Calculated properties

α-cristobalite SiO2(101) with 4.9 single silanols per nm², band of the antisymmetric C-H stretch of CH3 bonded to N (the 2nd highest in wavenumber of 3 such; 3 modes per cell) at the reacting site after the step Hf-O-H* + SiH(NMe2)3 → Hf-O-SiH(NMe2)2* + HNMe2 (earlier: HfCl4 binds at O-H and loses Cl as HCl, then H2O replaces the grafted group's Cl with OH, releasing HCl (three times)), 1.6 nm² cell; r²SCAN+rVV10 (remark: not checked against measurements; the product may have lower forms); infrared intensity (per cell, field normal to the surface) 18 km/mol